Calculated properties

## perovskite BaTiO3 with 1 Ca for Ba in 8 formula units, stress-free, space group Cm, pseudocubic axes a ≤ b ≤ c, single domain at 0 K and fixed strain
LDA results
remark: the same calculation in r2SCAN+rVV10 missed its lab check; functionals disagree over twofold along one direction; functionals give different space groups; the cell is polar, so this may be a frozen ferroelectric's response
mean static permittivity: 260
static permittivity along a: 365
static permittivity along b: 365
static permittivity along c: 49.5

## rutile cell of 12 TiO<sub>2</sub> formula units with 1 Ti replaced with Ca and 1 O atom removed, lowest arrangement found, stress-free, space group Pm, the ideal rutile cell's axes a ≤ b, single domain at 0 K and fixed strain
LDA results
remark: the same calculation in r2SCAN+rVV10 missed its lab check; the rutile cell is partly reconstructed; the rutile cell can't hold a distortion that may lower it; functionals disagree on whether it's polar; the cell is polar, so this may be a frozen ferroelectric's response; undoped rutile TiO2 comes out much too soft
mean static permittivity: 144
static permittivity along a: 118
static permittivity along b: 118
static permittivity along c: 197

## periodic (101) heterostructure of rutile-structured TiO<sub>2</sub> and SiO<sub>2</sub>, 2 then 1 cation planes per repeat, cell relaxed to zero stress and then held fixed, P21/c symmetry, axes referred to ideal rutile, one domain, 0 K
r2SCAN+rVV10 with PBEsol's Born charges and ε∞ results
remark: this method missed its lab check; undoped rutile TiO2 comes out much too soft
mean static permittivity: 40.9
static permittivity normal to the layers: 39.6
static permittivity along a: 36.2
static permittivity along b: 49.6
static permittivity along c: 37.0

## rock-salt MgO, (001) film clamped to the lattice of TiN, space group I4/mmm, pseudocubic axes a ≤ b, single domain at 0 K and fixed strain
LDA results
remark: not checked against measurements; functionals give different space groups; r2SCAN+rVV10 misses the rise in permittivity seen in real (Be,Mg)O films
mean static permittivity: 9.53
static permittivity normal to the film: 9.17
static permittivity along a: 9.71
static permittivity along b: 9.71
static permittivity along c: 9.17